Simulation summary

* CdF2, sheet, +3.2% uniaxial strain along a shortest lattice vector, other dimensions held: r2SCAN meta-GGA electron affinity 4.5 eV
* HgCl2, sheet: HSE06@PBE electron affinity 4.8 eV
* GeBi2Te4, sheet, +2% uniaxial strain along a shortest lattice vector, other dimensions held: GGA-PBEsol (remark: doubtful) electron affinity 4.5 eV
* BiSb3Te6, sheet: GGA-PBEsol electron affinity 4.3 eV
* HfTe2I2, sheet: r2SCAN+D3(BJ) electron affinity 4.1 eV
* ZnHgBr4, sheet, +1.2% biaxial strain in its plane: GGA-PBEsol electron affinity 4.7 eV
* WSSe, sheet: GGA-PBEsol electron affinity 3.7 eV
* SnHfSe4, sheet: HSEsol electron affinity 6.2 eV
* W2S3Se, sheet, +1% biaxial strain in its plane: HSE06 hybrid DFT (remark: doubtful) electron affinity 4.1 eV
* SnSSe, sheet: GGA-PBE (remark: doubtful) electron affinity 5.4 eV
* SnZrS4, sheet: r2SCAN meta-GGA electron affinity 6.3 eV
* Ga2SeS, sheet: HSE06@PBE (remark: doubtful) electron affinity 3.5 eV
* In8Te4Se3S, sheet, +0.75% biaxial strain in its plane: GGA-PBEsol (remark: doubtful) electron affinity 4.3 eV
* As2S3, sheet, -1% uniaxial strain in its plane, at right angles to a shortest lattice vector: HSE06@PBE electron affinity 3.5 eV
* LiCuBr2, sheet, +1% uniaxial strain in its plane, at right angles to a shortest lattice vector: GGA-PBE (remark: doubtful: the reference from which the result counts may be unsound) electron affinity 3.2 eV
* GeBi2S2Te2, sheet, +1.6% uniaxial strain in its plane, at right angles to a shortest lattice vector: GGA-PBEsol (remark: doubtful) electron affinity 4.9 eV
* In2S3, sheet: GGA-PBEsol electron affinity 4.2 eV
* WSe2, sheet, +2% biaxial strain in its plane: rSCAN electron affinity 4.1 eV
* ZrAsBr, sheet, +2.4% uniaxial strain in its plane, at right angles to a shortest lattice vector: GGA-PBEsol (remark: doubtful) electron affinity 3.6 eV
* Mo2SSe3, sheet: PBE0@PBE (remark: doubtful) electron affinity 3.5 eV
* MoTe2, sheet: GGA-PBEsol electron affinity 3.7 eV
* BiInSTe2, sheet: PBE0@PBE (remark: doubtful) electron affinity 4.0 eV
* BAs, sheet: SCAN electron affinity 4.1 eV
* Sb2SeTe2, sheet: GGA-PBEsol (remark: doubtful) electron affinity 4.6 eV
* CuTe2Cl, sheet: WC electron affinity 4.1 eV
* Sn2GeCdO4, sheet, on the lattice of Sn2GeZnO4: revPBE (remark: doubtful) electron affinity 3.0 eV
* MoWTe4, sheet, +3% uniaxial strain along a shortest lattice vector: GGA-PBE (remark: doubtful: the k-points may have missed a band edge, or a crossing of bands) electron affinity 3.9 eV
* PbBi2Te4, sheet: HSE03 electron affinity 4.3 eV
* Ga2TeSe, sheet, -1% uniaxial strain along a shortest lattice vector: r2SCAN meta-GGA (remark: doubtful) electron affinity 4.2 eV
* La2SSe2, sheet: HSEsol electron affinity 4.4 eV
* BiTeI, sheet: r2SCAN meta-GGA (remark: doubtful) electron affinity 4.4 eV
* WTeS, sheet: HSE06 hybrid DFT electron affinity 3.2 eV